Calculated properties

Crystal & Symmetry & Case & Theory & Remark & Result & experiment \\
\hline
lead tin telluride Pb5SnTe6 & P-3m1 & - & PBEsol & doubtful & electron effective mass m* 0.12 mₑ & - \\
Ni2B (dinickel boride) & C2/m & - & r2SCAN & - & electron-phonon coupling constant λ 0.184; average distance an electron travels between collisions at 300 K 12.01 nm & - \\
double perovskite Sr2AlTaO6 & Fm-3m & - & HSE06 & - & calculated band gap Eg 5.2 eV & - \\
calcium silver tin selenide CaAg2SnSe4 & I-4 & - & GW (G0W0@r2SCAN) & - & calculated Eg (direct) 1.593 eV & - \\
palladium platinum sulfide Pd3PtS4 & Fmmm & - & PET-OMAD-S (machine-learned potential) & - & volume 18 Å³ per atom & - \\
GaRbAsH & P3m1 & - & optPBE-vdW & doubtful & reciprocal of the direction-averaged inverse hole effective mass 0.125 mₑ & - \\
Li3BrICl & Cc & under biaxial strain of +1.5% in the (100) plane & r2SCANh & - & calculated band gap Eg 5.6 eV & - \\
MoP2 (molybdenum diphosphide) & Cmc21 & under uniaxial strain of -1% in the [100] direction & r2SCAN-L & - & average DOS within approximately ±0.2 eV of the Fermi level 0.172 states/eV per atom; strain energy Es 1.358 meV atom⁻¹; σ (uniaxial, tension positive) -2.727 GPa & - \\
Li2Tl2SSe3 & C2 & - & PBEsol & doubtful & static dielectric constant ε0 13 & - \\
Sr6SiGeO2 & Imm2 & P = 2 GPa & r2SCAN+SOC & - & volume 25 Å³ per atom & - \\
Pb2TeBr2 & R-3m & using the Pb2TeI2 cell parameters & HSE06 & - & calculated Eg (direct) 2.293 eV & - \\
Ti2BN & Cmcm & - & r2SCAN & - & maximum first-shell bond length around titanium 2.174 angstrom & - \\
Sc-Hg-In compound Sc2HgIn & Fm-3m & - & AM05 & - & volume 21 Å³ per atom & - \\
NaZnAsO4 (sodium zinc arsenate) & I-4 & - & SevenNet-l3i5 (machine-learned potential) & - & c44 26.63 GPa; Poisson's ratio (Hill) 0.306; polycrystalline longitudinal sound velocity 4.093 km s⁻¹; transverse sound velocity vt of the polycrystalline aggregate 2.162 km s⁻¹; Debye temperature derived from elastic moduli 290.2 K & - \\
MnRhPtZn & F-43m & - & HSE06 & - & lowest zone-centre optic mode frequency (negative when imaginary) 152.8 cm⁻¹ & - \\
SbScO3 & R3m & - & SOGGA11 & - & GH 14.31 GPa; Young's modulus E in the Hill approximation 39.44 GPa; Γ-point frequency of the computational cell's topmost phonon branch 691.2 cm⁻¹; Poisson's ratio (Hill) 0.378; polycrystalline longitudinal sound velocity 4.046 km s⁻¹; transverse sound velocity vt of the polycrystalline aggregate 1.794 km s⁻¹ & - \\
LiAuH2 & R-3m & -3% uniaxial strain along [11-20] & PBEsol+D3 & - & volume 9 Å³ per atom & - \\
La-Cu-Ni compound La6Cu3Ni & Amm2 & - & MACE-MPA-0 (machine-learned potential) & - & volume 26 Å³ per atom & - \\
NiSe (nickel monoselenide) & R-3m & using the NiTe cell parameters & r2SCAN+rVV10 & - & mean nearest-neighbour distance 2.298 angstrom; ⟨dNN⟩ (Se site, 4-fold coordination) 2.333 angstrom & - \\
Mo-Ru-Ir-Al compound Mo2RuIr5Al4 & I4/mmm & under uniaxial strain of +1.6% in the [100] direction & r2SCAN & without LO-TO splitting & ω_max(Γ) 401 cm⁻¹ & - \\
W3GeSi2 & P4/mmm & - & LAK & doubtful: it includes the strain energy of another functional's geometry & formation enthalpy 0.4 eV per atom & - \\
ZrAg2RbKTe4 & P2 & - & revTPSS & - & calculated band gap Eg 1.5 eV & - \\
NiAuAl2 & P3m1 & - & r2SCAN & - & ρ(300 K) 12 micro-ohm cm & - \\
CdHfO3 (cadmium hafnate) & R-3 & under biaxial strain of +1.6% in the (10-10) plane & HSE06 & without LO-TO splitting & ω_max(Γ) 648 cm⁻¹ & - \\
hafnium zirconium antimonide HfZr3Sb2 & P1 & - & PBEsol & - & average DOS within approximately ±0.4 eV of the Fermi level 0.673 states/eV per atom; energy of mixing ΔE_mix (reference states: Zr2Sb and Hf2Sb, both in space group I4/mmm) 0.721 meV atom⁻¹ & - \\
A15 trichromium silicide & - & under biaxial strain of -2% in the (111) plane & HSE06 & - & calculated band gap Eg 0.0 eV & unstrained Cr3Si (A15, Pm-3n): band gap 0 eV (metallic, no gap) \\
Al2K2Se3Te & C2 & - & r2SCAN & - & lowest zone-centre optic mode frequency (negative when imaginary) 42.95 cm⁻¹; mean electronic dielectric constant ε∞ 4.439; n∞ (orientational average) 2.107 & - \\
pyrochlore lutetium dititanate & - & under uniaxial strain of +1% in the [001] direction & rev-vdW-DF2 & - & calculated band gap Eg 2.6 eV & - \\
TaWS4 & P-6m2 & - & HSE06+D3(BJ) & - & bulk modulus B0 76 GPa & - \\
Nb3TaCN3 & P4mm & - & PET-OMat-S (machine-learned potential) & - & c44 63.56 GPa; Poisson's ratio (Hill) 0.324; polycrystalline longitudinal sound velocity 6.903 km s⁻¹; transverse sound velocity vt of the polycrystalline aggregate 3.523 km s⁻¹; Debye temperature derived from elastic moduli 526.7 K & - \\
InGeSn4Te6 & C2/m & - & PBEsol & doubtful: the cell and its end members may not have kept one structure & energy of mixing ΔE_mix (reference states: InSn2Te3 and GeSn2Te3, both in space group P-3m1) 2.658 meV atom⁻¹ & - \\
silver copper manganese oxide AgCuMn2O4 & P-6m2 & - & PBEsol & not the ground state; without LO-TO splitting & ω_max(Γ) 645 cm⁻¹ & - \\